{"compound": "LiSbO2", "space_group": "C2/c", "method": "optB86b-vdW", "magnetic moment [μB per atom]": 0.00}
{"compound": "KPbBiTeO6", "space_group": "R3", "method": "DFT (r2SCAN)", "formation energy [eV per atom]": -1.33}